aqueous [La(NO3)(OH)(H2O)6]⁺, distorted dodecahedral, singlet, ligand bound by 1 O; ligand, in any protonation state: nitrate by B3LYP-D4/C-PCM with no outer waters -> distance between lanthanum and the coordinating oxygen of the ligand 2.665 Å, La–OH bond length 2.393 Å, shortest La–O(water) distance 2.628 Å, maximum La–O(water) bond length 2.790 Å